Computed values

| compound | symmetry | case | theory | remark | result |
|---|---|---|---|---|---|
| bare Ge(100), with buckled dimers (p(2×2)) | - | I atom (bonded to Hf) of intact adsorbed HfI4, coverage 0.78 per nm² | r²SCAN+rVV10 | - | bonded I–Hf distance 2.71 Å; height h above the top non-H atom of the adsorbate-free slab 4.7 Å |
| hydroxyl-covered (0001) face of alpha-Al2O3 with 15.3 bridged OH groups/nm² | - | band of the rock of CH3 bonded to Si (mixed with the antisymmetric Si-C stretch of CH3 bonded to Si; Al-O stretch of OH bonded to two Al; the 3rd highest in wavenumber of 3 such; 2 modes per cell) at the reacting site after the step O-H* + SiMe3(NMe2) → O-SiMe3* + HNMe2, cell area 1.4 nm² | PBEsol | not checked against measurements; the product may have lower forms | IR intensity per cell with the field normal to the surface 25 km/mol |
| a free-standing (011) film of 8 cation layers cut from polar orthorhombic (Pca21) HfO2 | - | polar axis c, with 1 × (NH2⁻ added on the positive face and H⁺ added on the negative face) per 37 Å² cell | LDA on r²SCAN+rVV10 geometries | not checked against measurements; the bare film is only metastable | NH3 adsorption energy per pair of charges placed on the faces, relative to the clean slab (negative if exothermic) -2.501 eV |
| magnesia | Fm-3m, No. 225 | complex of a substitutional nitrogen impurity at the oxygen site and a substitutional nitrogen impurity at the oxygen site, charge +2, spin 1, about D2h symmetry, nucleus: Mg with 5 O at 2.03 to 2.11 Å and 1 N at 2.34 Å, 2.34 Å from the atom with the most spin, mean of 4 alike | PBEsol on HSE06 geometries | - | CQ(²⁵Mg) 4.00 MHz; N↑ − N↓ in the atom's Voronoi cell 0.028 electrons |
| Si3H8* → SiH3SiH2* + SiH3* on silicon-terminated C54-TiSi2(111) with 10.3 preadsorbed CH3/nm² | - | surface cell area 1.36 nm² | harmonic transition-state theory on r²SCAN+rVV10//rev-vdW-DF2 | the same calculation in rev-vdW-DF2 missed its lab check on clean surfaces' barriers; the surface itself rearranges; it may split as it lands; the layer has a lower arrangement that the search missed; may include a further rebuilding of the surface; only an estimate, as no saddle converged | 200 °C forward rate constant, log10(k/s⁻¹) -19.4; 300 °C forward rate constant, log10(k/s⁻¹) -13.7; 400 °C forward rate constant, log10(k/s⁻¹) -9.7 |
| single adatom of Zr at a step of type A (square microfacet) on Pd(111) | - | - | transition-state theory on RPBE with PBEsol's prefactor | the same calculation in r2SCAN+rVV10 missed its lab check on barriers; the adatom is metastable, as it's lower once it enters or rearranges the surface; the slab's magnetism may be an artefact | per-path rate constant for interlayer hopping down the step at 25 °C 7.4e-10 s⁻¹; per-path rate constant for interlayer hopping down the step at 100 °C 1.6e-05 s⁻¹; per-path rate constant for interlayer hopping down the step at 250 °C 1.3 s⁻¹; per-path rate constant for interlayer hopping down the step at 400 °C 700 s⁻¹ |
| amorphous Ga-Zn oxide (Ga:Zn = 2:1) | - | O atom (bonded to 2 Ga and 1 Zn; 3.94 Å from the defect) at interstitial H (charge +1; as a hydroxyl; nearest metals Ga at 2.4 Å, Zn at 2.5 Å, Ga at 2.6 Å, Ga at 3.0 Å and Ga at 3.1 Å) | HSE06 on r²SCAN geometries | such values missed their lab check; a learned potential made the glass | ¹⁷O quadrupolar coupling constant C_Q 5.08 MHz |
| model 3 of the SiO2/Si(001) interface | - | O atom (bonded to 2 Si at 1.61 Å with an angle of 140°; 3.6 Å from the defect's centre; 3.0 Å into the amorphous SiO2 from the interface) at a Si dangling bond (backed by three Si, a centre of the Pb family) with added SH (charge 0; 0.3 Å into the amorphous SiO2 from the interface) in a stack | PBEsol ΔSCF on HSE06 geometries | atoms' shifts narrowly missed their lab check; one small model of the interface | EB(O 1s, with defect) − EB(O 1s, same atom without defect) -0.17 eV; O 1s initial-state shift referenced to the same atom without the defect -0.09 eV; O 1s ΔBE, final-state part (with defect minus without, same atom) -0.08 eV |
| amorphous multicomponent oxide with In, Ga and Zn cations in a mole ratio of 2:1:3 | - | O atom (of a hydroxyl; neighbours Zn at 2.05 Å (which has 5 O), Zn at 2.06 Å (5 O), In at 2.21 Å (6 O); H at 0.985 Å; 0.98 Å from the defect) at interstitial H (charge -1; as a hydroxyl; nearest metals In at 2.3 Å, In at 2.5 Å, Zn at 2.5 Å, Zn at 2.6 Å and Zn at 2.7 Å) | LAK on r²SCAN geometries | such values missed their lab check; a learned potential made the glass; metals trap two of the electrons, and in HSE06 such forms are almost never as stable as charge +1 | ¹⁷O quadrupolar coupling constant C_Q -5.70 MHz; asymmetry ηQ of the quadrupole coupling tensor 0.15 |
| aluminum antimonide | F-43m, No. 216 | substitutional cadmium impurity at the aluminum site | HSE06 | a further charge may be stable; not checked against measurements | most positive stable charge state 0.00 e; lowest stable charge state q -1 e |
| NH2/TiO2-terminated tetragonal SrTiO3(001) (clean) | - | molecular adsorption, coverage 0.83 nm⁻² | HSE06-D3//r²SCAN+rVV10 | not checked against measurements; the real surface's reconstruction is left out | adsorption energy E_ads (negative = exothermic) -1.14 eV |
| bixbyite yttria | - | manganese interstitial, Δμi = 0 for all elements, relative to the elemental phases | rev-vdW-DF2 with HSE06 band edges | a lower state may be missing; not checked against measurements | defect formation energy E^f for a mid-gap Fermi level 2.41 eV; thermodynamically stable charge state at EF = E_VBM + Eg/2 2 e |
| CH3CH2CH2CH/Ir(100) | - | - | rev-vdW-DF2 | this method missed its lab check | formation energy (reference species: CH4(g), H2(g)) 1.87 eV |
| reaction Rh(cod)(Cp)* → Rh(cyclo[CH2CH2CHCHCH2CHCHCH])(Cp)* + H* on Rh(211) precovered with 7.9 O per nm² | - | 1.78 nm² cell, cod: 1,5-cyclooctadiene | harmonic transition-state theory on RPBE//rev-vdW-DF2 | the barrier may be too high, as the path starts above the reactants' lowest state; the layer rearranges into a higher form than its reference, and a lower one may exist; may be too fast, as any rise to the separated fragments isn't counted | log10 of the probability of reaction per impinging gas molecule at 300 °C, provided the layer does not block it -36.7 |
| PSG with a 1:8 P:Si atomic ratio (modeled as Si32P4O74) | - | reaction P=O + HCl → P(Cl)-OH of one molecule with one P=O bond, single site picked for low TS energy, d(P=O) = 1.45 Å, attacked P coordination 4 O, double-bond O coordination 1 P | PBE0-D3(BJ) on r²SCAN+rVV10 geometries | the glass is a bond-switching model | calculated band gap Eg at Γ of the pristine host (no molecule present) 7.51 eV; calculated Γ–Γ gap of the periodic cell at the reactant-complex geometry 7.29 eV; calculated band gap Eg of the simulation cell (Γ point, product) 7.01 eV |
| α-cristobalite SiO2(101) surface with 4.9 single silanol groups/nm² | - | reaction O-SiH(NMe2)2* + NH3 → O-Si(NH2)(NMe2)2* + H2 (co-reactant's ligand exchange; following O-H* + SiH(NMe2)3 → O-SiH(NMe2)2* + HNMe2; the grafted Si is bonded to one O of the surface), 1.63 nm² supercell | transition-state theory on rev-vdW-DF2//r²SCAN+rVV10 | r2SCAN+rVV10 missed its lab check on barriers; a higher saddle may lie on the way | log10 of the pseudo-first-order rate constant (s⁻¹) for reaction of a free site with the gas at 1 Torr and 100 °C -11.2; log10 of the pseudo-first-order rate constant (s⁻¹) for reaction of a free site with the gas at 1 Torr and 200 °C -8.6; log10 of the pseudo-first-order rate constant (s⁻¹) for reaction of a free site with the gas at 1 Torr and 300 °C -6.8; log10 of the pseudo-first-order rate constant (s⁻¹) for reaction of a free site with the gas at 1 Torr and 400 °C -5.6; common logarithm of the rate coefficient in s⁻¹ for reaction from the adsorbed state at T = 100 °C -8.8; common logarithm of the rate coefficient in s⁻¹ for reaction from the adsorbed state at T = 200 °C -4.6 |
| 2H-MoS2 (space group P63/mmc) with Cl replacing 1.56% of the S atoms (5.8×10²⁰ cm⁻³) | - | bulk vdW solid, neutral dopant array, undoped-host lattice parameters from r2SCAN+rVV10, site point group m, SOC off | LAK on r²SCAN+rVV10 geometries | not checked against measurements; another form is close in energy, and other methods may prefer it | calculated majority-spin in-gap impurity band centroid above the valence band edge 0.57 eV; calculated E_min − E_VBM for the majority-spin impurity band in the gap 0.53 eV; calculated in-gap impurity band (IB) upper edge for majority spin (VBM = 0) 0.61 eV; majority-spin in-gap impurity band (IB) filling factor 100 %; Cl-projected weight of the in-gap impurity band (majority spin) 9 %; combined contribution of the sites adjacent to the Cl dopant to the spin-majority defect band in the gap 63 % |
| amorphous gallium-zinc oxide (1:2 Ga:Zn) | - | O atom (bonded to 1 Ga and 3 Zn at 1.87 to 2.10 Å), quenched sample no. 7, free of defects | LAK on r²SCAN geometries | such values missed their lab check; a learned potential made the glass | ¹⁷O quadrupolar coupling constant C_Q -2.52 MHz |
| monoclinic zirconium dioxide | P2_1/c, No. 14 | complex of a substitutional gallium impurity at the zirconium site and a substitutional niobium impurity at the zirconium site, charge -1, spin 1/2, about C1 symmetry, nucleus: O with 3 Zr at 2.15 to 2.27 Å and 1 Nb at 2.25 Å, 2.25 Å from the atom with the most spin | r²SCAN on HSE06 geometries | - | CQ(¹⁷O) 0.71 MHz; N↑ − N↓ in the atom's Voronoi cell 0.021 electrons |
| amorphous In2O3 | - | In atom (bonded to 6 O; 2.83 Å from the defect) at interstitial H (charge +1; as a hydroxyl; nearest metals In at 2.5 Å, In at 2.6 Å, In at 2.7 Å, In at 2.8 Å and In at 2.9 Å) | HSE06 on r²SCAN geometries | such values missed their lab check, which had only other elements; a learned potential made the glass | ¹¹⁵In nuclear quadrupole coupling constant (C_Q) 144 MHz |
| otherwise H-covered Si(001)-2×1 with unrebonded SB steps | - | reaction SiH2Cl* + H* → SiH2* + HCl(g) (elimination from an adsorbed fragment; the group's Cl leaves with the other site's H) at two neighbouring atoms of a step's edge (Si-SiH2Cl and Si-H), 4.73 nm² cell | RPBE//r²SCAN+rVV10 | not checked against measurements; a lower path may exist; the path ends above the lowest product, and the step's own rise may be far lower; the path's product lies well above the lowest | overall activation energy, largest rise from any state to a later one, with desorption included 2.68 eV |
| an O dangling bond (backed by one Hf) near the interface of amorphous HfO2 on monolayer MoS2 | - | 1.4 Å into the amorphous HfO2 from interface 1, total charge 0, reaction: O-H + H′2 → O-H′ + HH′ | HSE06+D3(BJ) | one path at one site in one model; more than one step, with one saddle converged; not checked against measurements | forward energy barrier 1.18 eV; backward barrier 1.18 eV |
| gaseous SnF(NH2) | - | name: amidofluorotin | binary-encounter-Bethe (BEB) theory on Hartree-Fock orbitals with an ωB97M-V threshold | not checked against measurements | k_ion (Maxwellian electrons, kBT = 2 eV) 2.6e-16 m³/s; k_ion (Maxwellian electrons, kBT = 3 eV) 1.9e-15 m³/s |
| zinc-blende InAs | F-43m | Mo on In's site, charge +1, 2 unpaired electrons, no free-carrier scattering, 1e20 defects/cm³ | r²SCAN + T-matrix and Boltzmann transport | this method missed its lab check on dopants that give free carriers; the defect's scattering is probably a little low; leaves out scattering by the defect's spin or reorientation; the host's gap nearly or wholly closes in this functional | lattice thermal conductivity suppression (1 − κL/κL,0) at 300 K 23 %; extra thermal resistivity at T = 300 K 13 m K/kW |